Computed values

Crystal	Space group	Theory	Calculated energy gap [eV]
Sn2Rb2S3	#199	DFT-HSE06	1.61
NbTaAg2S4	#187	DFT-HSE06	0.00